{"formula": "BiNbO₄", "sg": "Cmcm, no. 63", "xc": "DFT (r2SCAN)", "net spin moment [Bohr magnetons per atom]": 0.00}
{"formula": "NbMoIr5Pt", "sg": "Amm2", "xc": "DFT (LDA)", "net spin moment [Bohr magnetons per atom]": 0.00}
{"formula": "BaIn₄", "sg": "I4/mmm, no. 139", "xc": "r2SCAN+rVV10", "net spin moment [Bohr magnetons per atom]": 0.00}
{"formula": "RhH2", "sg": "Fm-3m", "xc": "DFT-PBEsol", "net spin moment [Bohr magnetons per atom]": 0.00}
{"formula": "TlYTe₂", "sg": "R3̄m, no. 166", "xc": "DFT (r2SCAN)", "net spin moment [Bohr magnetons per atom]": 0.00}
{"formula": "Ag₂MoO₄", "sg": "Fd3̄m, no. 227", "xc": "DFT (r2SCAN)", "net spin moment [Bohr magnetons per atom]": 0.00}
{"formula": "IrSbS", "sg": "Pca21", "xc": "DFT (r2SCAN)", "net spin moment [Bohr magnetons per atom]": 0.00}
{"formula": "Ca₂ZnSi₃", "sg": "Imm2, no. 44", "xc": "DFT (r2SCAN)", "net spin moment [Bohr magnetons per atom]": 0.00}
{"formula": "Cs₄MgI₃Br₃", "sg": "R3c, no. 161", "xc": "DFT (r2SCAN)", "net spin moment [Bohr magnetons per atom]": 0.00}
{"formula": "LaNiPdAl₅", "sg": "Imm2, no. 44", "xc": "DFT-PBEsol", "net spin moment [Bohr magnetons per atom]": 0.00}
{"formula": "TlBiSe₂", "sg": "R3̄m, no. 166", "xc": "r2SCAN+rVV10", "net spin moment [Bohr magnetons per atom]": 0.00}
{"formula": "Pb₂PoO₃(TeO₃)", "sg": "P2₁, no. 4", "xc": "DFT (r2SCAN)", "net spin moment [Bohr magnetons per atom]": 0.00}